Simulation summary

Formula; Case; Functional; Remark; Result
non-crystalline InGaZnO4 formed by cooling at 3 kelvin per picosecond; "O atom (bonded to 1 In and 2 Ga; 3.52 Å from the defect) at interstitial H (charge +1; as a hydroxyl; nearest metals Ga at 2.3 Å, In at 2.5 Å, In at 2.8 Å, In at 3.1 Å and Zn at 3.2 Å)"; r²SCAN; "not checked against measurements; a learned potential made the glass; without the cell's charged background, about 0.2 eV higher per unit of positive charge; with the core hole its sign may differ"; "initial-state chemical shift of the O 1s binding energy from its mean in the defect-free film -0.06 eV; initial-state contribution to the O 1s binding energy shift, referenced to the same atom with no defect present 0.14 eV"
pristine RuAl(110); "C atom (bonded to H and 2 C, and to 2 Ru of the surface; one of 2 alike) of intact adsorbed CoCp2, areal coverage of 1.00 per square nanometer"; r²SCAN+rVV10; "partly dissociated, with a bond stretched by over 18%; at best metastable, as a reacted form is lower"; "d(C–H) 1.21 angstrom; minimum C–C bond length 1.47 angstrom; largest bonded C–C distance 1.49 angstrom; shortest C–Ru_surf bond distance 2.10 angstrom; largest C(adsorbate)–Ru(surface) bond distance 2.34 angstrom; z − z(top heavy atom of the adsorbate-free surface) 1.8 angstrom"
tetragonal SnO; Si in an interstitial position, chemical potentials referenced to the elemental phases; r²SCAN+rVV10 with HSE06 band edges; "an unsure finite-size correction; a lower state may be missing; not checked against measurements"; "formation energy for EF in the middle of the band gap 1.51 eV; thermodynamically stable charge state at EF = E_VBM + Eg/2 1 e"
Cl-for-Si substitution at the (131) twin interface in TiSi2 with the C54 structure; 0.73 nm² of boundary area per solute atom, cell axes in order of increasing length a, b, c; GGA-PBEsol; not checked against measurements; Rice-Wang change in work of separation per solute atom, solute at its most stable site on either fracture surface (negative if embrittling) -2.90 eV
B3-type GaN with cation-site occupancies of 16.7% Ca and 16.7% Zr; no applied stress, one SQS realization with cell contents Ga32Ca8Zr8N48; HSE06 on r²SCAN+rVV10 geometries; not checked against measurements; "valence band edge relative to the wurtzite VBM, with levels aligned at the anions -0.24 eV; conduction band minimum relative to that of the wurtzite phase, anion-aligned -0.06 eV"
bare Ru(0001) slab; "reaction Hf(MeCp)2Me(OMe) → C14H19HfO* + H* (by C-H scission; Hf(MeCp)2Me(OMe) = methoxo(methyl)bis(methylcyclopentadienyl)hafnium) at a full inhibitor layer of 3-hexyne (bound by hexyne → C6H9* + ½ H2; 3.2 per nm²), in-plane cell area 1.57 nm²"; optB88-vdW//r²SCAN+rVV10; not checked against measurements; "ΔETS (vs. separated reactants) 1.33 eV; ETS − EIS, with the adsorbed state as initial state (IS) 2.27 eV; change in transition-state energy due to the inhibitor (inhibited − uninhibited, most favorable site on each) 2.91 eV"
amorphous InGaZnO_x (In/Ga/Zn molar ratio 3/2/1); "O vacancy (charge +1; the missing O was bonded to 1 In, 2 Ga and 1 Zn; nearest metals In at 2.0 Å, Ga at 2.0 Å, Zn at 2.5 Å, Ga at 2.5 Å and Ga at 3.5 Å)"; LAK on r²SCAN geometries; "not checked against measurements; a learned potential made the glass; this form is never the stable one in HSE06"; "square root of the second central moment of the full EPR spectrum due to In, Ga and H hyperfine interactions 170.1 mT; residual In, Ga and H hyperfine-induced ESR width without the dominant nucleus (SD of the full spectrum about its centre) 26.4 mT; normalized participation ratio of the spin density (~170-atom cell) 0.049"
a-In-Ga-Zn-O (In:Ga:Zn = 1:3:2) containing an H_i defect; number of atoms: 168, sample index: 6; r²SCAN; "a learned potential made the glass; the activation energy is too high, to judge by measurements"; long-range diffusion barrier relative to the most stable site, q = +1 1.24 eV